{"compound": "bare Co(0001)", "system": "ordered monolayer of the carboxylic acid C7H5F9O2 (R-COOH → RCOO* + ½ H2, R = 1H,1H,2H,2H-perfluorohexyl), 2.72 molecules per nm², 1 per cell", "method": "r²SCAN+rVV10 on rev-vdW-DF2 geometries", "remark": "this kind of calculation missed its lab check; such changes were mostly too negative", "coating-induced work function change [eV]": -0.70}
{"compound": "(-111) face of bare monoclinic ZrO2", "system": "ordered monolayer of the phosphonic acid C11H25O4P (R-PO(OH)2 → RPO3H* + H*, R = 11-hydroxyundecyl, H* on a surface anion), 2.25 molecules/nm², 1 per cell", "method": "r²SCAN+rVV10 on rev-vdW-DF2 geometries", "remark": "this kind of calculation missed its lab check; such changes were mostly too negative; protons moved, so the layer isn't quite the equation's product", "work function change upon coating (vacuum level shift, no band bending) [eV]": -0.33}
{"compound": "bare rutile SnO2(110)", "system": "ordered monolayer of the thiol C12H10S (R-SH → RS* + H*, R = biphenyl-4-yl, H* on a surface anion), 3.11 molecules/nm², 2 per cell", "method": "rev-vdW-DF2", "remark": "this kind of calculation missed its lab check; sensitive to the slab's thickness; such changes were mostly too negative", "work function change upon coating (vacuum level shift, no band bending) [eV]": -1.32}
{"compound": "unmodified RuO2 (110) surface", "system": "ordered monolayer of the phosphonic acid C12H27O3P (R-PO(OH)2 → RPO3H* + H*, R = dodecyl, H* on a surface anion), 3.4 molecules/nm², 2 per cell", "method": "r²SCAN+rVV10 on rev-vdW-DF2 geometries", "remark": "this kind of calculation missed its lab check; r2SCAN+rVV10's magnetism here may be an artefact; such changes were mostly too negative; a proton has passed between the heads, so the equation gives their average form; without spin, though the layer may be magnetic", "coating-induced work function change [eV]": -0.29}
{"compound": "Cu(100) (clean surface)", "system": "ordered monolayer of the amine C10H6F17N (R-NH2 → RNH2*, R = 1H,1H,2H,2H-perfluorodecyl), 2.63 molecules/nm², 1 per cell", "method": "optB88-vdW on rev-vdW-DF2 geometries", "remark": "this kind of calculation missed its lab check; such changes were mostly too negative; noisy by about 0.05 eV", "coating-induced work function change [eV]": -0.99}
{"compound": "unmodified NiAl (110) surface", "system": "ordered monolayer of the amine C6H7N (R-NH2 → RNH2*, R = phenyl), 3.46 molecules/nm², 2 per cell", "method": "r²SCAN+rVV10 on rev-vdW-DF2 geometries", "remark": "this kind of calculation missed its lab check; such changes were mostly too negative", "coating-induced work function change [eV]": -2.04}
{"compound": "unmodified GaN (10-10) surface", "system": "ordered monolayer of the thiol C7H8S (R-SH → RS* + H*, R = benzyl, H* on a surface anion), 3.04 molecules/nm², 1 per cell", "method": "r²SCAN+rVV10 on rev-vdW-DF2 geometries", "remark": "this kind of calculation missed its lab check; such changes were mostly too negative", "work function change upon coating (vacuum level shift, no band bending) [eV]": -1.09}
{"compound": "bare wurtzite ZnO(10-10)", "system": "ordered monolayer of the phosphonic acid C12H24F3O3P (R-PO(OH)2 → RPO3H* + H*, R = 12,12,12-trifluorododecyl, H* on a surface anion), 3.98 molecules/nm², 2 per cell", "method": "rev-vdW-DF2", "remark": "this kind of calculation missed its lab check; such changes were mostly too negative; protons moved, so the layer isn't quite the equation's product", "work function change upon coating (vacuum level shift, no band bending) [eV]": 0.72}
{"compound": "unmodified RuAl (110) surface", "system": "ordered monolayer of the phosphonic acid C11H25O4P (R-PO(OH)2 → RPO3H* + ½ H2, R = 11-hydroxyundecyl), 3.99 molecules/nm², 1 per cell", "method": "r²SCAN+rVV10 on rev-vdW-DF2 geometries", "remark": "this kind of calculation missed its lab check; r2SCAN+rVV10's magnetism here may be an artefact; such changes were mostly too negative", "coating-induced work function change [eV]": -0.83}
{"compound": "bare α-Al2O3(1-102)", "system": "ordered monolayer of the phosphonic acid C10H6F17O3P (R-PO(OH)2 → RPO3H* + H*, R = 1H,1H,2H,2H-perfluorodecyl, H* on a surface anion), 2.05 molecules per nm², 1 per cell", "method": "rev-vdW-DF2", "remark": "this kind of calculation missed its lab check; such changes were mostly too negative", "work function change upon coating (vacuum level shift, no band bending) [eV]": 0.60}
{"compound": "Pt(111) (clean surface)", "system": "ordered monolayer of the sulfonic acid C6H6O3S (R-SO3H → RSO3* + ½ H2, R = phenyl), 4.28 molecules/nm², 2 per cell", "method": "rev-vdW-DF2", "remark": "this kind of calculation missed its lab check; such changes were mostly too negative; includes a rearrangement of the surface", "coating-induced work function change [eV]": -2.85}
{"compound": "Ni(111) (clean surface)", "system": "ordered monolayer of the phosphonic acid C6H7O3P (R-PO(OH)2 → RPO3* + H2, R = phenyl), 4.81 molecules/nm², 2 per cell", "method": "rev-vdW-DF2", "remark": "this kind of calculation missed its lab check; such changes were mostly too negative", "coating-induced work function change [eV]": -1.37}